Calculations on an In atom (bonded to 5 O; 3.98 Å from the defect) at an O vacancy (charge +2; the missing O was bonded to 2 In and 1 Zn; nearest metals Zn at 2.0 Å, In at 2.3 Å, In at 2.6 Å, Ga at 3.2 Å and Zn at 3.3 Å) in amorphous In-Ga-Zn oxide (In:Ga:Zn = 3:1:2) with DFT (r2SCAN) (remark: not checked against measurements; a learned potential made the glass; without the cell's charged background, about 0.2 eV higher per unit of positive charge; with the core hole its sign may differ) yield a ΔEB(In 1s, initial state) with respect to the pristine-film In average of 0.03 eV and an In 1s binding energy shift in the initial-state approximation, relative to the same atom without the defect of 0.26 eV.
Calculations on an In atom (with a share of the trapped electrons; neighbours O at 2.06 and 2.15 Å; H at 1.89 Å; nearest metal In at 2.76 Å; 1.55 Å from the defect) at an O vacancy holding one H (charge -1; as H on metal; the missing O was bonded to 2 In and 2 Zn; nearest metals In at 1.5 Å, In at 2.1 Å, Zn at 2.5 Å, Zn at 2.6 Å and Ga at 3.9 Å) in InGaZnO4 in a low-density amorphous state at 5.24 g/cm³ with DFT (r2SCAN) (remark: not checked against measurements; a learned potential made the glass; metals trap two of the electrons, and in HSE06 such forms are almost never as stable as charge +1; without the cell's charged background, about 0.2 eV higher per unit of positive charge; with the core hole its sign may differ) yield a ΔEB(In 1s, initial state) with respect to the pristine-film In average of 0.92 eV and an In 1s binding energy shift in the initial-state approximation, relative to the same atom without the defect of -0.20 eV.
With DFT (r2SCAN), we obtain for an In atom (with a share of the trapped electrons; neighbours O at 2.15, 2.23, 2.24, 2.36 and 2.36 Å; nearest metal In at 2.85 Å; 3.03 Å from the defect) at interstitial H (charge -1; as a hydroxyl; nearest metals In at 2.2 Å, In at 2.4 Å, In at 2.5 Å, In at 3.0 Å and In at 3.4 Å) in amorphous In2O3 (remark: not checked against measurements; a learned potential made the glass; it may ionize in a larger cell; metals trap two of the electrons, and in HSE06 such forms are almost never as stable as charge +1; without the cell's charged background, about 0.2 eV higher per unit of positive charge; with the core hole its sign may differ) a ΔEB(In 1s, initial state) with respect to the pristine-film In average of 0.39 eV and an In 1s binding energy shift in the initial-state approximation, relative to the same atom without the defect of 0.24 eV.
With DFT (r2SCAN), we obtain for an In atom (neighbours O at 2.05, 2.13, 2.19, 2.24 and 2.36 Å; H at 1.91 Å; nearest metal Ga at 3.06 Å; 1.91 Å from the defect) at an O vacancy holding two H (charge 0; as two H on metals; the missing O was bonded to 3 In and 1 Zn; nearest metals In at 2.0 Å, In at 2.2 Å, In at 2.3 Å, Zn at 3.1 Å and Ga at 3.6 Å) in amorphous In-Ga-Zn-O (In:Ga:Zn = 2:1:1) (remark: not checked against measurements; a learned potential made the glass; with the core hole its sign may differ) a ΔEB(In 1s, initial state) with respect to the pristine-film In average of 0.41 eV and an In 1s binding energy shift in the initial-state approximation, relative to the same atom without the defect of 0.45 eV.
Calculations on an In atom (bonded to 6 O; 3.43 Å from the defect) at an O vacancy (charge 0; the missing O was bonded to 2 In and 2 Zn; nearest metals Zn at 1.6 Å, In at 2.0 Å, Zn at 2.1 Å, In at 2.3 Å and Zn at 3.4 Å) in non-crystalline In-Zn oxide of metal composition In:Zn = 1:1 with DFT (r2SCAN) (remark: not checked against measurements; a learned potential made the glass; it may ionize in a larger cell; with the core hole its sign may differ) yield a ΔEB(In 1s, initial state) with respect to the pristine-film In average of -0.21 eV and an In 1s binding energy shift in the initial-state approximation, relative to the same atom without the defect of 0.00 eV.
Calculations on an In atom (bonded to 5 O; 3.34 Å from the defect) at an O vacancy (charge +2; the missing O was bonded to 1 In and 3 Zn; nearest metals Zn at 2.0 Å, Zn at 2.0 Å, Zn at 2.3 Å, In at 2.7 Å and In at 3.3 Å) in amorphous In-Zn oxide (In:Zn = 2:1) with DFT (r2SCAN) (remark: not checked against measurements; a learned potential made the glass; without the cell's charged background, about 0.2 eV higher per unit of positive charge; with the core hole its sign may differ) yield a ΔEB(In 1s, initial state) with respect to the pristine-film In average of -0.17 eV and an In 1s binding energy shift in the initial-state approximation, relative to the same atom without the defect of -0.03 eV.
Calculations on an In atom (bonded to 5 O and 1 H; to 5 O without the defect; 2.13 Å from the defect) at an O vacancy holding two H (charge 0; as two H on metals; the missing O was bonded to 1 In, 1 Ga and 1 Zn; nearest metals Zn at 1.9 Å, Ga at 1.9 Å, In at 2.3 Å, Zn at 3.4 Å and Zn at 3.5 Å) in amorphous In-Ga-Zn oxide (In:Ga:Zn = 5:1:6) with DFT (r2SCAN) (remark: not checked against measurements; a learned potential made the glass; with the core hole its sign may differ) yield a ΔEB(In 1s, initial state) with respect to the pristine-film In average of -0.15 eV and an In 1s binding energy shift in the initial-state approximation, relative to the same atom without the defect of -0.18 eV.
With DFT (r2SCAN), we obtain for an In atom (bonded to 5 O; to 6 O without the defect; 2.52 Å from the defect) at an O vacancy (charge 0; the missing O was bonded to 3 In; nearest metals In at 2.0 Å, Zn at 2.2 Å, In at 2.4 Å, In at 2.5 Å and In at 2.9 Å) in amorphous In-Ga-Zn-O (In:Ga:Zn = 5:1:3) (remark: not checked against measurements; a learned potential made the glass; the structure isn't a minimum in HSE06; it may ionize in a larger cell; with the core hole its sign may differ) a ΔEB(In 1s, initial state) with respect to the pristine-film In average of -0.25 eV and an In 1s binding energy shift in the initial-state approximation, relative to the same atom without the defect of -0.21 eV.
With DFT (r2SCAN), we obtain for an In atom (bonded to 6 O; 3.82 Å from the defect) at an O vacancy (charge 0; the missing O was bonded to 4 In; nearest metals In at 1.9 Å, In at 2.1 Å, In at 2.3 Å, In at 2.3 Å and In at 3.4 Å) in amorphous In-Ga-Zn-O (In:Ga:Zn = 10:1:1) (remark: not checked against measurements; a learned potential made the glass; with the core hole its sign may differ) a ΔEB(In 1s, initial state) with respect to the pristine-film In average of -0.57 eV and an In 1s binding energy shift in the initial-state approximation, relative to the same atom without the defect of -0.02 eV.
Calculations on an In atom (neighbours O at 2.12, 2.13, 2.13, 2.19, 2.25 and 2.28 Å; nearest metal In at 3.19 Å) in non-crystalline In-Ga oxide of metal composition In:Ga = 3:1 (pristine structure from quench run 3) with DFT (r2SCAN) (remark: not checked against measurements; a learned potential made the glass) yield a ΔEB(In 1s, initial state) with respect to the pristine-film In average of -0.33 eV.
With DFT (r2SCAN), we obtain for an In atom (bonded to 6 O; 3.58 Å from the defect) at an O vacancy holding one H (charge +1; as H on metal; the missing O was bonded to 1 In and 2 Zn; nearest metals Zn at 1.9 Å, In at 2.0 Å, Zn at 2.0 Å, In at 3.2 Å and Zn at 3.3 Å) in non-crystalline In-Zn oxide of metal composition In:Zn = 1:2 (remark: not checked against measurements; a learned potential made the glass; without the cell's charged background, about 0.2 eV higher per unit of positive charge; with the core hole its sign may differ) a ΔEB(In 1s, initial state) with respect to the pristine-film In average of 0.06 eV and an In 1s binding energy shift in the initial-state approximation, relative to the same atom without the defect of 0.12 eV.
Calculations on an In atom (bonded to 5 O; 3.72 Å from the defect) at interstitial H (charge +1; as a hydroxyl; nearest metals Ga at 2.3 Å, In at 2.5 Å, Ga at 2.7 Å, Ga at 2.8 Å and In at 3.1 Å) in non-crystalline In-Ga oxide of metal composition In:Ga = 1:2 with DFT (r2SCAN) (remark: not checked against measurements; a learned potential made the glass; without the cell's charged background, about 0.2 eV higher per unit of positive charge; with the core hole its sign may differ) yield a ΔEB(In 1s, initial state) with respect to the pristine-film In average of -0.04 eV and an In 1s binding energy shift in the initial-state approximation, relative to the same atom without the defect of 0.12 eV.
With DFT (r2SCAN), we obtain for an In atom (bonded to 5 O; 3.47 Å from the defect) at an O vacancy (charge 0; the missing O was bonded to 1 In and 3 Ga; nearest metals In at 1.5 Å, Ga at 1.6 Å, Ga at 2.7 Å, Ga at 2.7 Å and Ga at 3.1 Å) in non-crystalline In-Ga oxide of metal composition In:Ga = 1:1 (remark: not checked against measurements; a learned potential made the glass; includes a lasting rearrangement of the glass; with the core hole its sign may differ) a ΔEB(In 1s, initial state) with respect to the pristine-film In average of 0.39 eV and an In 1s binding energy shift in the initial-state approximation, relative to the same atom without the defect of 0.05 eV.
With DFT (r2SCAN), we obtain for an In atom (with a share of the trapped electrons; neighbours O at 2.16, 2.17, 2.23 and 2.27 Å; nearest metal Ga at 2.75 Å; 1.75 Å from the defect) at an O vacancy (charge 0; the missing O was bonded to 2 In, 1 Ga and 1 Zn; nearest metals Ga at 1.6 Å, In at 1.7 Å, Zn at 2.1 Å, In at 2.5 Å and In at 3.5 Å) in amorphous In-Ga-Zn oxide (In:Ga:Zn = 2:3:1) (remark: not checked against measurements; a learned potential made the glass; with the core hole its sign may differ) a ΔEB(In 1s, initial state) with respect to the pristine-film In average of 0.43 eV and an In 1s binding energy shift in the initial-state approximation, relative to the same atom without the defect of 0.26 eV.
Calculations on an In atom (bonded to 5 O; 3.65 Å from the defect) at interstitial H (charge +1; as a hydroxyl; nearest metals In at 2.7 Å, In at 2.7 Å, In at 2.8 Å, In at 3.0 Å and In at 3.1 Å) in amorphous In-Ga-Zn-O (In:Ga:Zn = 4:1:1) with DFT (r2SCAN) (remark: not checked against measurements; a learned potential made the glass; the structure isn't a minimum in HSE06; includes a lasting rearrangement of the glass; without the cell's charged background, about 0.2 eV higher per unit of positive charge; with the core hole its sign may differ) yield a ΔEB(In 1s, initial state) with respect to the pristine-film In average of -0.29 eV and an In 1s binding energy shift in the initial-state approximation, relative to the same atom without the defect of -0.15 eV.
Calculations on an In atom (bonded to 5 O; 2.93 Å from the defect) at interstitial H (charge -1; as a hydroxyl; nearest metals In at 2.6 Å, In at 2.7 Å, In at 2.9 Å, In at 2.9 Å and Ga at 3.2 Å) in amorphous In-Ga-Zn-O (In:Ga:Zn = 3:2:1) with DFT (r2SCAN) (remark: not checked against measurements; a learned potential made the glass; it may ionize in a larger cell; metals trap two of the electrons, and in HSE06 such forms are almost never as stable as charge +1; without the cell's charged background, about 0.2 eV higher per unit of positive charge; with the core hole its sign may differ) yield a ΔEB(In 1s, initial state) with respect to the pristine-film In average of 0.43 eV and an In 1s binding energy shift in the initial-state approximation, relative to the same atom without the defect of 0.09 eV.
Calculations on an In atom (bonded to 5 O; to 6 O without the defect; 3.64 Å from the defect) at interstitial H (charge -1; as H on metal; nearest metals In at 1.8 Å, In at 2.1 Å, Zn at 2.5 Å, Ga at 2.5 Å and Zn at 3.2 Å) in amorphous In-Ga-Zn-O (In:Ga:Zn = 4:2:3) with DFT (r2SCAN) (remark: not checked against measurements; a learned potential made the glass; usually not the lowest form at this charge; without the cell's charged background, about 0.2 eV higher per unit of positive charge; with the core hole its sign may differ) yield a ΔEB(In 1s, initial state) with respect to the pristine-film In average of 0.11 eV and an In 1s binding energy shift in the initial-state approximation, relative to the same atom without the defect of 0.04 eV.
With DFT (r2SCAN), we obtain for an In atom (with a share of the trapped electrons; neighbours O at 2.15, 2.17 and 2.18 Å; H at 2.43 Å; nearest metal Ga at 2.68 Å; 1.63 Å from the defect) at an O vacancy holding one H (charge -1; as H on metal; the missing O was bonded to 1 In and 2 Ga; nearest metals In at 1.6 Å, Ga at 1.7 Å, Ga at 2.0 Å, Zn at 3.4 Å and In at 3.8 Å) in amorphous In-Ga-Zn-O (In:Ga:Zn = 1:2:1) (remark: not checked against measurements; a learned potential made the glass; metals trap two of the electrons, and in HSE06 such forms are almost never as stable as charge +1; without the cell's charged background, about 0.2 eV higher per unit of positive charge; with the core hole its sign may differ) a ΔEB(In 1s, initial state) with respect to the pristine-film In average of 0.08 eV and an In 1s binding energy shift in the initial-state approximation, relative to the same atom without the defect of 0.03 eV.
With DFT (r2SCAN), we obtain for an In atom (bonded to 5 O; 3.17 Å from the defect) at an O vacancy holding one H (charge +1; as H on metal; the missing O was bonded to 3 In and 1 Ga; nearest metals Ga at 1.7 Å, In at 2.3 Å, In at 2.6 Å, In at 2.7 Å and In at 3.3 Å) in amorphous In-Ga-Zn-O (In:Ga:Zn = 3:1:1) (remark: not checked against measurements; a learned potential made the glass; without the cell's charged background, about 0.2 eV higher per unit of positive charge; with the core hole its sign may differ) a ΔEB(In 1s, initial state) with respect to the pristine-film In average of 0.13 eV and an In 1s binding energy shift in the initial-state approximation, relative to the same atom without the defect of -0.02 eV.
Calculations on an In atom (neighbours O at 2.05, 2.09, 2.13, 2.19 and 2.25 Å; nearest metal Ga at 3.07 Å) in amorphous In-Ga-Zn oxide (In:Ga:Zn = 1:3:6) (defect-free, quenched sample 2) with DFT (r2SCAN) (remark: not checked against measurements; a learned potential made the glass) yield a ΔEB(In 1s, initial state) with respect to the pristine-film In average of 0.22 eV.